First-principles data

Calculations on the encounter complex in the gas-phase protolytic reaction of Ta(CH3O)I4 with CH3OH yielding Ta(CH3O)2I3 and HI (spin multiplicity 1) with PW6B95-D3(BJ)//ωB97X-D3(BJ) (remark: not checked against measurements) yield a relative enthalpy at 298 K (vs. separated reactants) of -83.8 kJ/mol.
With r2SCAN, we obtain for a Ga atom (bonded to 5 O; 3.79 Å from the defect) at an O vacancy holding one H (charge -1; as H on metal; the missing O was bonded to 3 Ga; nearest metals Ga at 1.9 Å, Ga at 2.1 Å, Ga at 2.2 Å, Ga at 3.2 Å and Ga at 3.3 Å) in amorphous In-Ga oxide (In:Ga = 1:5) (remark: such values missed their lab check; a learned potential made the glass; metals trap two of the electrons, and in HSE06 such forms are almost never as stable as charge +1) a ⁷¹Ga quadrupolar coupling constant C_Q of 15.0 MHz and a ηQ of 0.43.
With r2SCAN, we obtain for V_Ga near the SiO2/Al0.25Ga0.75N interface on the polar faces of Al0.25Ga0.75N (5.8 Å into the Al0.25Ga0.75N from interface 1, the metal face, (0001), of Al0.25Ga0.75N against SiO2, site bonded to 4 N) (remark: one site in one model; a metastable level in HSE06; the defect moves or rebonds away from this site; includes a wider rearrangement of the stack; not converged with the cell's size; an unsure charge correction; the same calculation in HSE06 missed its lab check) a +3/+2 CTL relative to the Al0.25Ga0.75N VBM of 0.72 eV.
Calculations on the gas-phase ligand exchange Sc(CH3)Br2 + Al(CH3)3 → Sc(CH3)2Br + Al(CH3)2Br with PBE0-D3(BJ)//ωB97X-D3(BJ) (remark: not checked against measurements) yield a 298 K reaction enthalpy of 57.8 kJ/mol.
With PBEsol ΔSCF on r²SCAN+rVV10 geometries, we obtain for an F atom (bonded to 2 Hf of the surface; F-surface Hf 2.04 to 2.53 Å) of the adsorbed product of the step WF5* → WF4* + F* (earlier: WF6 dissociates at its bond to F) on clean monoclinic HfO2(-111) surface (surface concentration Γ = 0.76 nm⁻²) (remark: its lab check passed, but had no case like this; the product may have lower forms) an EB(F 1s) (adsorbate-free surface E_vac = 0, calibrated to one experimental line) of 689.31 eV.
Calculations on mode I cleavage on (10-10) in LiNbO3 (R3c, rhombohedral) (LiNbO3-type structure, a corrugated cut whose sides interlock by 0.24 Å, with O outermost on one side and Li and O on the other) with r2SCAN yield a bonds cut per unit area of the cleavage plane of 25.2 per nm² and a longitudinal stiffness coefficient C_nnnn along the plane normal n of 210 GPa.
With r2SCAN, we obtain for S at the coincidence interface of Mo(110) with Ta-terminated WC-type TaN(0001) (substituting for Mo 1.2 Å from the interface plane, one solute atom per 1.05 nm², matched at 15:14 surface cells, rotated by 0.4°, TaN strained by 1.4% and -0.7%) (remark: not checked against measurements; an idealized interface, with no sites tried inside the TaN) an energy of the segregated solute minus that of the solute on a substitutional site in bulk Mo of -0.72 eV.
Calculations on B on Mg's site next to Ti on Mg's site in MgO (Fm-3m) (charge 0, spin 3/2, about C1 symmetry, nucleus: Ti with 6 O at 2.08 to 2.26 Å, part of the defect and with the most spin) with DD-PBE0 on HSE06 geometries (remark: not checked against measurements; a state with opposed spins is lower; the ground state is unsure) yield a ⁴⁷Ti QCC of -25.3 MHz.
With RPBE-D3//r²SCAN+rVV10, we obtain for ZrCp(NMe2)3 adsorbed on fluorinated monoclinic ZrO2(-111), with 18.0 F per nm² (associative (non-dissociative) adsorption at 0.75 nm⁻²) (remark: not checked against measurements; the surface is metastable, as it has a lower form; a bond of the surface opens) an E_slab+ads − E_slab − E_ads,free of -1.19 eV.
Calculations on SiH2Cl2 on Co/Si-terminated CoSi(100) in the presence of preadsorbed PF3 (4.3 × 10¹⁴ cm⁻²) (surface cell area 1.17 nm²) with RPBE//rev-vdW-DF2 (remark: the same calculation in rev-vdW-DF2 missed its lab check on clean surfaces; an adsorbed state may be short-lived; it may split as it lands) yield a change in adsorption energy relative to the clean surface (positive = weaker binding) of 1.30 eV.
With rev-vdW-DF2, we obtain for Rh(MeCp) adsorbed on Rh(100) (remark: this method missed its lab check; a ligand is bound by another atom than usual; an adsorbate's ring lies on the surface, and has nearly left its metal) an E_f [reference phases: Rh(s), CH4(g), H2(g)] of 4.58 eV.
With HSE06 on r²SCAN+rVV10 geometries, we obtain for Sc- and Mo-codoped o-HfO2 (Pca2₁), Sc at 6.25% and Mo at 3.12% of the cation sublattice (cell relaxed to zero stress, single Hf29Sc2MoO64 SQS, all units switched together through Pbcm, oxygen penetrating the cation planes) a computed band-gap energy (at the transition state) of 3.09 eV.